Within r2SCAN+U, Ni2In2O7 (Fd-3m) (temperature: 300) is found to have a κph ∥ c (300 K, BTE, r2SCAN with Hubbard U) of 7.56 W/(m K). Within r2SCAN+U, AlBe2CuO4 (P-3m1, no. 164) (temperature: 300, grain: 20) is found to have a κph ∥ c (300 K, BTE, r2SCAN with Hubbard U) of 53.48 W/(m K). Within r2SCAN+U, Cu2Pb3O4 (P4/mnc, no. 128) (temperature: 300) is found to have a κph ∥ c (300 K, BTE, r2SCAN with Hubbard U) of 2.34 W/(m K). V2TiO7 (P-1, no. 2) (temperature: 300) was studied in r2SCAN+U, where its κph ∥ c (300 K, BTE, r2SCAN with Hubbard U) equals 2.13 W/(m K). Within r2SCAN+U, NaCuO2 (C2/m) (temperature: 300) is found to have a κph ∥ c (300 K, BTE, r2SCAN with Hubbard U) of 7.57 W/(m K). Within r2SCAN+U, B-V2O5 (C2/c, no. 15) (temperature: 300) is found to have a κph ∥ c (300 K, BTE, r2SCAN with Hubbard U) of 5.99 W/(m K). Experiment gives V2O5 (Pmmn) a thermal conductivity of 4.4 W/(m K) (298 K). Within r2SCAN+U, MoBaO4 (P21/c, no. 14) (temperature: 300) is found to have a κph ∥ c (300 K, BTE, r2SCAN with Hubbard U) of 0.83 W/(m K). TiPt2O6 (P42/mnm, no. 136) (temperature: 300) was studied in r2SCAN+U, where its κph ∥ c (300 K, BTE, r2SCAN with Hubbard U) equals 36.37 W/(m K). NiPt2O6 (C2/c) (temperature: 300, grain: 50) was studied in r2SCAN+U, where its κph ∥ c (300 K, BTE, r2SCAN with Hubbard U) equals 37.42 W/(m K) and its r2SCAN+U lattice thermal conductivity at 300 K for a grain size of 50 nm, normalized to the bulk value equals 21 %. Within r2SCAN+U, Nb2Ta2Cu2O11 (C2/c, no. 15) (temperature: 300) is found to have a κph ∥ c (300 K, BTE, r2SCAN with Hubbard U) of 3.13 W/(m K). Al2AuCuO4 (P-6m2, no. 187) (temperature: 300) was studied in r2SCAN+U, where its κph ∥ c (300 K, BTE, r2SCAN with Hubbard U) equals 25.77 W/(m K). Within r2SCAN+U, TaCuO3 (R-3c, no. 167) (temperature: 300) is found to have a κph ∥ c (300 K, BTE, r2SCAN with Hubbard U) of 6.07 W/(m K).